Compound	Functional	Remark	log10 of the high-pressure-limit rate constant (cm³ molecule⁻¹ s⁻¹) at 100 °C	log10 of the high-pressure-limit rate constant (cm³ molecule⁻¹ s⁻¹) at 200 °C	log10 of the high-pressure-limit rate constant (cm³ molecule⁻¹ s⁻¹) at 300 °C	log10 of the high-pressure-limit rate constant (cm³ molecule⁻¹ s⁻¹) at 400 °C
gas-phase silylation reaction Ta(N(CH3)2)5 + Si2H6 → Ta(N(CH3)2)4(SiH3) + SiH3N(CH3)2	transition-state theory with Eckart tunneling on PW6B95-D3(BJ)//ωB97X-D3(BJ)	not checked against measurements	-28.7	-26.2	-24.6	-23.4